tetragonal SrTiO$_{3}$(001) in a reconstructed, hydroxylated SrO-terminated form with OH shared between two Sr and lattice OH, after Br substitution of 3.3 OH nm⁻², removal of one surface atom as SrBr2(g), lateral cell area of 1.21 nm² by HSE06//r2SCAN+rVV10 (remark: not checked against measurements; an upper bound) -> energy required for removal at the least strongly held site found, any ligands being taken from the surface 3.37 eV
α-quartz SiO2(10-10) with 7.6 vicinal silanols per nm², after adsorbing 1.5 HCl per nm², removal of one surface atom as H2O(g), lateral cell area of 1.31 nm² by rev-vdW-DF2//r2SCAN+rVV10 (remark: not checked against measurements; an upper bound) -> energy required for removal at the least strongly held site found, any ligands being taken from the surface 1.01 eV
HCl-dosed-and-adsorbed Ge(100)(2×1)-H (one H atop each dimer atom, 3.1 HCl taken up per nm²), removal of one surface atom as GeCl2(g), lateral cell area of 1.28 nm² by rev-vdW-DF2//r2SCAN+rVV10 (remark: not checked against measurements; a rebuilt layer, which a real surface needn't reach; an upper bound) -> energy required for removal at the least strongly held site found, any ligands being taken from the surface 0.76 eV
H-covered Mo(100) at a coverage of 2.5 H atoms/nm², starting from the clean surface, removal of one surface atom as Mo(g), lateral cell area of 0.79 nm² by r2SCAN+rVV10 (remark: not checked against measurements; an upper bound; r2SCAN+rVV10's magnetism here may be an artefact) -> energy required for removal at the least strongly held site found, any ligands being taken from the surface 6.63 eV